C$_{10}$H$_{10}$AgClN$_4$O$_4$S (P2$_1$2$_1$2, orthorhombic)
functional: r²SCAN+rVV10
m$_h$* (DOS): 15 m_0
hole effective density of states (Nv) at room temperature: 1.4e+21 cm⁻³
valence-band separation E$_{v1}$ − E$_{v2}$: 0.00 eV